Simulation summary

r2SCAN+rVV10 predicts that La4YSe5 (I4/m) has a ħω_p (intraband, unscreened) of 4.90 eV, an unscreened plasma energy (minimum over polarisation directions) of 4.84 eV, a lowest plasmon excitation energy of 11.54 eV, a plasmonic quality factor −ε1/ε2 at 633 nm of 0.74, a solar energy absorption of an opaque layer of 41 % and a light transmittance τv of a 10 nm layer of 71 %.
r²SCAN gives orthorhombic Ho2Ni2Al (Immm, No. 71) a ħω_p (intraband, unscreened) of 4.02 eV, an unscreened plasma energy (minimum over polarisation directions) of 2.82 eV, a lowest plasmon excitation energy of 14.63 eV, a plasmonic quality factor −ε1/ε2 at 633 nm of 0.10, a solar energy absorption of an opaque layer of 39 % and a light transmittance τv of a 10 nm layer of 25 %.
r²SCAN gives monoclinic SrGaSn3 (C2/m, No. 12) a ħω_p (intraband, unscreened) of 4.74 eV, an unscreened plasma energy (minimum over polarisation directions) of 2.34 eV, a lowest plasmon excitation energy of 12.35 eV, a plasmonic quality factor −ε1/ε2 at 633 nm of 0.32, a solar energy absorption of an opaque layer of 33 % and a light transmittance τv of a 10 nm layer of 19 %.
r²SCAN gives monoclinic Ca2Ni2Ga (C2/c, No. 15) a ħω_p (intraband, unscreened) of 2.51 eV, an unscreened plasma energy (minimum over polarisation directions) of 1.80 eV, a lowest plasmon excitation energy of 12.00 eV, a plasmonic quality factor −ε1/ε2 at 633 nm of 0.37, a solar energy absorption of an opaque layer of 39 % and a light transmittance τv of a 10 nm layer of 31 %.
r²SCAN gives tetragonal La2Rh3AuGe4 (P-4m2, No. 115) a ħω_p (intraband, unscreened) of 4.05 eV, an unscreened plasma energy (minimum over polarisation directions) of 2.33 eV, a lowest plasmon excitation energy of 14.96 eV, a plasmonic quality factor −ε1/ε2 at 633 nm of 0.21, a solar energy absorption of an opaque layer of 41 % and a light transmittance τv of a 10 nm layer of 39 %.
r²SCAN predicts that LaGe (Cmcm) has a ħω_p (intraband, unscreened) of 2.94 eV, an unscreened plasma energy (minimum over polarisation directions) of 2.48 eV, a lowest plasmon excitation energy of 13.20 eV, a solar energy absorption of an opaque layer of 53 %, a light transmittance τv of a 10 nm layer of 31 % and a width of the hyperbolic frequency range of 0.00 eV.
r²SCAN gives tetragonal CaIr2Ge2 (I4/mmm, No. 139) a ħω_p (intraband, unscreened) of 4.34 eV, an unscreened plasma energy (minimum over polarisation directions) of 3.85 eV, a lowest plasmon excitation energy of 16.04 eV, a solar energy absorption of an opaque layer of 51 %, a light transmittance τv of a 10 nm layer of 31 % and a width of the hyperbolic frequency range of 0.00 eV.
r²SCAN predicts that tetragonal Ba2Au3Sn4Sb (P-4m2, No. 115) has a ħω_p (intraband, unscreened) of 3.56 eV, an unscreened plasma energy (minimum over polarisation directions) of 1.71 eV, a lowest plasmon excitation energy of 11.14 eV, a plasmonic quality factor −ε1/ε2 at 633 nm of 0.19, a solar energy absorption of an opaque layer of 40 % and a light transmittance τv of a 10 nm layer of 24 %.